Calculated properties

* Cp loss from adsorbed molybdenocene dihydride, MoH2Cp2* → MoH2(Cp)* + (Cp)*, on H-precovered Mo(321) (10.8 H per nm²), periodic surface cell of 1.67 square nanometres: harmonic transition-state theory on optB88-vdW//rev-vdW-DF2 (remark: the same calculation in rev-vdW-DF2 missed its lab check on clean surfaces' barriers; an adsorbate's ring lies on the surface, and has nearly left its metal; may be too fast, as any rise to the separated fragments isn't counted) log10 of the forward rate coefficient in s⁻¹ at 200 °C 12.6, log10 of the forward rate coefficient in s⁻¹ at 300 °C 12.6, log10 of the forward rate coefficient in s⁻¹ at 400 °C 12.6
* step Ru(acac)3* → Ru(acac)2* + acac* on the (0001) face of ruthenium precovered by 5.7 NH adsorbates per nm², 1.59 nm² cell, acac: acetylacetonate: harmonic transition-state theory on optB88-vdW//rev-vdW-DF2 (remark: the same calculation in rev-vdW-DF2 missed its lab check on clean surfaces' barriers; the barrier may be far too high, as the path may not begin at the reactant's lowest pose; DFT didn't follow the whole path; may be too fast, as any rise to the separated fragments isn't counted) log10 of the forward rate coefficient in s⁻¹ at 200 °C 4.5, log10 of the forward rate coefficient in s⁻¹ at 300 °C 5.8, log10 of the forward rate coefficient in s⁻¹ at 400 °C 6.7
* reaction CH$_3$OH* → CH$_3$* + OH* on Ir(211) precovered with 1.6 acac per nm², 1.82 nm² cell, acac: acetylacetonate: harmonic transition-state theory on optB88-vdW//rev-vdW-DF2 (remark: the same calculation in rev-vdW-DF2 missed its lab check on clean surfaces' barriers; the layer has a lower arrangement that the search missed; the barrier may be too high, as the path starts above the reactants' lowest state; the search may have missed a lower arrangement of the layer) log10 of the forward rate coefficient in s⁻¹ at 200 °C -4.9, log10 of the forward rate coefficient in s⁻¹ at 300 °C -1.8, log10 of the forward rate coefficient in s⁻¹ at 400 °C 0.5, common logarithm of the rate constant of the back reaction in s⁻¹ per site, at 300 °C and unit coverages -10.3, log10(s$_r$) at 300 °C, with s$_r$ the reactive sticking coefficient without blocking by the layer -9.4
* formation of cyclo[CCCHCHCH]* and H* from cyclo[CCHCHCHCH]* on the Rh(100) facet: harmonic transition-state theory on RPBE//rev-vdW-DF2 log10 of the forward rate coefficient in s⁻¹ at 200 °C 7.8, log10 of the forward rate coefficient in s⁻¹ at 300 °C 8.8, log10 of the forward rate coefficient in s⁻¹ at 400 °C 9.4, common logarithm of the rate constant of the back reaction in s⁻¹ per site, at 300 °C and unit coverages 8.6